Calculated properties

When a vacancy–Cl defect pair (V_Al–Cl_O) in α-Al₂O₃ (space group R3̄c, #167) (charge -1, spin 1/2, about C1 symmetry, nucleus: Cl with 3 Al at 2.18 to 2.37 Å, part of the defect, 2.63 Å from the atom with the most spin) is calculated with DD-PBE0 on HSE06 geometries, the quadrupole coupling eQVzz/h of ³⁵Cl is 14.4 MHz and the net spin on the atom (in its Voronoi cell) is 0.052 electrons.